DFT results

We ran r2SCAN on a Zn atom (bonded to 4 O; 2.52 Å from the defect) at interstitial H (charge -1; as a hydroxyl; nearest metals Zn at 2.5 Å, Zn at 2.5 Å, Zn at 2.6 Å, In at 2.6 Å and In at 2.6 Å) in amorphous In-Zn oxide (In:Zn = 1:1) (remark: such values missed their lab check; a learned potential made the glass; metals trap two of the electrons, and in HSE06 such forms are almost never as stable as charge +1) and found that its C_Q(⁶⁷Zn) is 16.6 MHz and its quadrupolar asymmetry parameter ηQ is 0.44. When the gas-phase protolysis SiCl(CH3)3 + N2H4 → Si(CH3)3(NHNH2) + HCl is calculated with ωB97X-D3(BJ), the ΔS of reaction at 1 bar and 298 K is -2.8 J/(mol K) and the ΣZPE(products) − ΣZPE(reactants) is -13.1 kJ/mol. We ran HSE06 on the Σ35 (513)[11-2] symmetric tilt grain boundary in diamond-cubic Ge (remark: not checked against measurements) and found that its interfacial work of separation is 2.11 J/m². We ran rev-vdW-DF2 on CHCHCHCHCH on the silicon-terminated (021) surface of C49-phase TiSi₂ (lattice parameters a < c < b) and found that its q_ads (Bader) is -1.94 e, its work function change upon adsorption at one adsorbate per 1.36 nm² is -0.41 eV and its highest harmonic vibrational frequency of the adsorbate is 3063 cm-1. When the interstitial H₂ molecule in InGaZnO₄ (amorphous, low density, 4.75 g/cm³) (mean over near-void sites) is calculated with HSE06 (relaxed in HSE06) (remark: a learned potential made the glass; not checked against measurements), the barrier height of the easiest single hop taking H₂ to one H on metal and an OH group, charge state 0 is 0.37 eV. We ran transition-state theory on rev-vdW-DF2//r2SCAN+rVV10 on the reaction O-H* + MoO2Br2 → O-MoOBr2(OH)* on amorphous HfO2 with 6.7 OH per nm² (1.19 nm² cell, gas at 10 Pa) (remark: this method missed its lab check on sticking probabilities; one patch of a glass that a learned potential made; the product can fall back, so it assumes a further step that takes 1 s) and found that its log₁₀ of the net reaction rate per surface site (s⁻¹) at 150 °C, side reactions ignored is -3.0, its log₁₀ of the net reaction rate per surface site (s⁻¹) at 250 °C, side reactions ignored is -2.9, its log₁₀ of the net reaction rate per surface site (s⁻¹) at 350 °C, side reactions ignored is -4.5 and its log₁₀ of the net reaction rate per surface site (s⁻¹) at 450 °C, side reactions ignored is -5.8. When the gas-phase reaction PH3 + HF → PH2F + H2 is calculated with ωB97M(2)//PBE0-D3(BJ), the enthalpy of reaction at 298 K is 13.0 kJ/mol. We ran ωB97M-V//ωB97X-D3(BJ) on the gas-phase dissociation RhFCl2⁺ → RhFCl + Cl⁺ (remark: not checked against measurements; a ground state's spin is unsure) and found that its energy of dissociation at 0 K is 4.20 eV.